Simulation summary

Within CCSD(T)//ωB97X-D3(BJ), the protonolysis reaction GaF3(g) + H2O2(g) → Ga(OOH)F2(g) + HF(g) is found to have a 298 K reaction enthalpy of 15.4 kJ mol⁻¹. Within PBEsol on r2SCAN geometries, a Fe_Ag center in Ag (#225) (remark: not checked against measurements) is found to have a dissolution energy of Fe, referenced to bulk Fe of 1.33 eV.